DFT results

Q: What does DFT-r2SCAN give for Th2Cu7Ga3 (No. 10)?
A: The density is 9.69 g/cm³, the energy above competing phases is 6 meV/atom, the cohesive energy is 4.31 eV/atom and the states at Fermi level is 0.44 per eV per atom.

Q: What does DFT-r2SCAN give for Y2ReAl3 (No. 166)?
A: The density is 6.36 g/cm³, the energy above competing phases is 50 meV/atom, the cohesive energy is 4.88 eV/atom and the states at Fermi level is 0.59 per eV per atom.

Task: estimate the r²SCAN+rVV10 result for Sc5As4Te (No. 71).
Answer: density 5.10 g/cm³, energy above competing phases 30 meV/atom, cohesive energy 5.15 eV/atom and states at Fermi level 0.21 per eV per atom

Q: What does r²SCAN+rVV10 give for Pd2Au3In3 (P-62m)?
A: The density is 13.16 g/cm³, the energy above competing phases is 7 meV/atom, the cohesive energy is 3.90 eV/atom and the states at Fermi level is 0.20 per eV per atom.